Simulation summary

Calculations on Ra2ScO3F (space group I4mm) (temp. 300 K) with r2SCAN yield a frequency below which heat is carried in 100 nm grains (50%) of 59 cm-1 and a frequency below which heat is carried in 100 nm grains (90%) of 329 cm-1.

Calculations on MnSbSe2I (space group C2/m) (temp. 300 K) with r2SCAN+rVV10 yield a frequency below which heat is carried in 100 nm grains (50%) of 43 cm-1 and a frequency below which heat is carried in 100 nm grains (90%) of 108 cm-1.

Calculations on SbP5 (space group Cm) (temp. 300 K) with r2SCAN+rVV10 yield a frequency below which heat is carried in 100 nm grains (50%) of 98 cm-1 and a frequency below which heat is carried in 100 nm grains (90%) of 224 cm-1.

With r2SCAN, we obtain for BiZn2O2(PO4) (space group Pnma) (temp. 300 K) a frequency below which heat is carried in 100 nm grains (50%) of 53 cm-1 and a frequency below which heat is carried in 100 nm grains (90%) of 364 cm-1.

With r2SCAN+U, we obtain for Sr3Ni2O6 (space group R-3c) (temp. 300 K) a frequency below which heat is carried in 100 nm grains (50%) of 80 cm-1 and a frequency below which heat is carried in 100 nm grains (90%) of 208 cm-1.

Calculations on orthorhombic Li2NiO2 (temp. 300 K) with r2SCAN+U yield a frequency below which heat is carried in 100 nm grains (50%) of 162 cm-1 and a frequency below which heat is carried in 100 nm grains (90%) of 295 cm-1.

Calculations on matlockite-type BaHBr (temp. 300 K) with r2SCAN+rVV10 yield a frequency below which heat is carried in 100 nm grains (50%) of 63 cm-1 and a frequency below which heat is carried in 100 nm grains (90%) of 101 cm-1.

With r2SCAN+U, we obtain for BaCo2Si2O7 (space group C2/c) (temp. 600 K) a frequency below which heat is carried in 100 nm grains (50%) of 42 cm-1 and a frequency below which heat is carried in 100 nm grains (90%) of 216 cm-1.

With r2SCAN, we obtain for Cs2LiLa(BO3)2 (space group Pbcm) (temp. 300 K) a frequency below which heat is carried in 100 nm grains (50%) of 48 cm-1 and a frequency below which heat is carried in 100 nm grains (90%) of 287 cm-1.

Calculations on Sr3Te2S (space group P-3m1) (at 600 K) with r2SCAN+rVV10 yield a frequency below which heat is carried in 100 nm grains (50%) of 58 cm-1 and a frequency below which heat is carried in 100 nm grains (90%) of 109 cm-1.

With r2SCAN+rVV10, we obtain for CuGeO3 (space group C2/m) (temp. 600 K) a frequency below which heat is carried in 100 nm grains (50%) of 97 cm-1 and a frequency below which heat is carried in 100 nm grains (90%) of 264 cm-1.

Calculations on Sr5V3O12(O2) (space group P63/m) (at 300 K) with r2SCAN yield a frequency below which heat is carried in 100 nm grains (50%) of 56 cm-1 and a frequency below which heat is carried in 100 nm grains (90%) of 249 cm-1.

Calculations on Mn5SnO12 (space group C2/m) (temp. 300 K) with r2SCAN+U+rVV10 yield a frequency below which heat is carried in 100 nm grains (50%) of 171 cm-1 and a frequency below which heat is carried in 100 nm grains (90%) of 328 cm-1.

Calculations on Fe(PO4)F (space group C2/c) (temp. 300 K) with r2SCAN+U yield a frequency below which heat is carried in 100 nm grains (50%) of 82 cm-1 and a frequency below which heat is carried in 100 nm grains (90%) of 281 cm-1.

Calculations on SrSnGeO5 (space group C2/c) (temp. 300 K) with r2SCAN yield a frequency below which heat is carried in 100 nm grains (50%) of 89 cm-1 and a frequency below which heat is carried in 100 nm grains (90%) of 266 cm-1.

With r2SCAN+rVV10, we obtain for Ba2YSe3 (space group C2/m) (temp. 600 K) a frequency below which heat is carried in 100 nm grains (50%) of 51 cm-1 and a frequency below which heat is carried in 100 nm grains (90%) of 94 cm-1.